DFT results

When a Zn atom (bonded to 4 O at 1.88 to 2.22 Å; 2.3 Å from the defect's centre; 1.5 Å into the amorphous InGa3Zn2O8 from the interface) at interstitial H (charge +1; 0.9 Å into the amorphous InGa3Zn2O8 from the interface) in a stack of amorphous InGa₃Zn₂O₈ capped with amorphous Al₂O₃ is calculated with HSE06 (remark: one small model of the interface), the q_Zn (IAO, ground state) is 1.52 e.